the HO–Si–O–Si–CCH dimer under +1.5% strain was studied in Quantum ESPRESSO (PBE, equivalent core), where its O 1s shift equals -0.29 eV and its Si 2p shift of the right atom equals 1.53 eV.
Within r2SCAN meta-GGA, rhombohedral NbTbC2 (space group R-3m) is found to have a volume of 13 Å³ per atom.
fourfold-coordinated vacancy next to Sn and Mg in polar HfO2 at Δμ(O) = −3 eV was studied in our DFT code (r2SCAN, Freysoldt), where its depth of the first electron equals 2.20 eV, its relaxation energy of the first electron equals 1.40 eV, its optical depth of the first electron equals 3.60 eV and its binding energy equals 1.62 eV.
Within r2SCAN meta-GGA, orthorhombic BiGa3Hf2 (space group Cmcm) is found to have a shear modulus of 62 GPa and a Young's modulus of 154 GPa.
Within VASP (PBEsol, Makov-Payne), HfO2:Zr (3.2 nm, uncomplexed Zr) on SiO2 (1.4 nm) is found to have a binding energy of 0.000 eV, a log10 of the threshold drift in mV of -0.773, a log10 of the gate leakage in A/cm² of -4.05 and a log10 of the telegraph noise in µV of 2.31.
Within spin-polarised PBEsol, the −2.5%-strained Pt/Co3/Rh1/Ag1 multilayer is found to have a work function of 4.78 eV and a cap's work of separation of 5.46 J/m².
Within DFT (PBE), Ir2Be (space group I4/mmm) is found to have a volume of 12 Å³ per atom.
Within r2SCAN meta-GGA, cubic Sc2MgO4 (space group Fd-3m) is found to have a density of 3.54 g/cm³ and a cohesive energy of 6.58 eV/atom.
Within r2SCAN+rVV10, Cs2Cu(SH)S (space group P21/m) is found to have an energy of formation of -0.9 eV per atom.
tetragonal Ga2IrLaSi (space group I4mm) was studied in r2SCAN meta-GGA, where its volume equals 19 Å³ per atom.
The (103) surface of tetragonal Ag2BaGe2 (space group I4/mmm) was studied in r2SCAN meta-GGA, where its surface energy equals 0.7 J/m².
Within r2SCAN+rVV10, rhombohedral Rb5TeCl3 (space group R3m) is found to have a volume of 37 Å³ per atom.
Within r2SCAN meta-GGA, trigonal Hg2Ti2N (space group P-3m1) is found to have a net moment of 0.0 μB per atom.
Within r2SCAN meta-GGA, the (001) surface of tetragonal Ir4Lu3La (space group P4/mmm) (alt. termination) is found to have a surface energy of 2.1 J/m².
The (11-21) surface of hexagonal Cu5Sr (space group P6/mmm) was studied in DFT (PBE), where its surface energy equals 0.9 J/m².
Within r2SCAN+rVV10, tetragonal BeCdSiSe4 (space group I-4) is found to have an energy of formation of -0.7 eV per atom.